When Na$_{6}$CdSn$_{2}$ (C2/m, #12) ((100) in-plane biaxial strain of -2%) is calculated with r²SCAN, the calculated energy gap is 0.0 eV.